Calculated properties

r2SCAN ΔSCF on HSE06 geometries predicts that a Si atom (bonded to 4 O at 1.59 to 1.64 Å; 5.4 Å into the amorphous SiO2 from the interface) in a stack of SiO₂/Si(111) (remark: atoms' shifts narrowly missed their lab check; one small model of the interface; the frozen core made Si's shifts 12% too large in test molecules; includes this model's interface dipole) has a Si 2p CLS vs. mean BE inside the Si of 4.18 eV. HSE06 ΔSCF gives a Si atom (bonded to 3 O at 1.60 to 1.85 Å and 1 C at 1.82 Å; 2.7 Å from the defect's centre; 0.6 Å into the amorphous SiO2 from the interface) at an O vacancy (charge +1; spin moment 1 μB; 0.6 Å into the amorphous SiO2 from the interface) in a stack of SiO2 on 4H-SiC(11-20) (remark: atoms' shifts narrowly missed their lab check; one small model of the interface; the mean of any spin-split line; the frozen core made Si's shifts 12% too large in test molecules) a Si 2p core-level shift relative to the same atom in the defect-free structure of 1.37 eV.